crystal & system & theory & remark & result \\
\hline
wurtzite-phase Al$_{0.67}$Sc$_{0.33}$N(0001) layer between two platinum (111) contacts held at the same potential & 8 cation planes thick, ordered alloy with zigzag chains of the rarer cation, fcc Pt strained to fit the film, abrupt single-domain model, with 1/3 N removed and 1/3 O added for each outermost cation at its top interface, at the top electrode & r2SCAN+rVV10 & this method missed its lab check; includes any change in the interface's bonding & Δφ$_{Bn}$ on switching P from pointing toward the electrode to pointing away from it 0.55 eV; n-type Schottky barrier shift for P away from the electrode relative to P toward it, rescaled to a thick ferroelectric layer 0.55 eV; effective screening length of the electrodes 0.023 Å \\
tetragonal P4mm PbTiO$_{3}$(001) ferroelectric capacitor with Pt(001) electrodes under short-circuit boundary conditions & 13 cation planes thick, ending in TiO2, fcc Pt strained to fit the film, abrupt single-domain model & PBEsol with a finer k-mesh on r2SCAN+rVV10 geometries & the same calculation in r2SCAN+rVV10 missed its lab check; a band edge is near the Fermi level in r2SCAN+rVV10, so carriers may spill into the film; includes any change in the interface's bonding & Δφ$_{Bn}$ on switching P from pointing toward the electrode to pointing away from it 0.54 eV \\
a shorted capacitor of wurtzite AlN (0001) between Ru(0001) electrodes & 12 cation planes thick, hcp Ru strained to fit the film, abrupt single-domain model & r2SCAN+rVV10 & this method missed its lab check; sensitive to the k-mesh; includes any change in the interface's bonding & Δφ$_{Bn}$ on switching P from pointing toward the electrode to pointing away from it -0.17 eV; n-type Schottky barrier shift for P away from the electrode relative to P toward it, rescaled to a thick ferroelectric layer -0.17 eV; effective screening length of the electrodes -0.005 Å \\
tetragonal P4mm BaTiO$_{3}$(001) ferroelectric capacitor with Ir(001) electrodes under short-circuit boundary conditions & 17 cation planes thick, ending in TiO2, fcc Ir strained to fit the film, abrupt single-domain model & PBEsol with a finer k-mesh on r2SCAN+rVV10 geometries & the same calculation in r2SCAN+rVV10 missed its lab check; carriers spilled into the film in r2SCAN+rVV10, so barriers and fields reflect a pinned band edge, not the interface; includes any change in the interface's bonding & Δφ$_{Bn}$ on switching P from pointing toward the electrode to pointing away from it 0.48 eV \\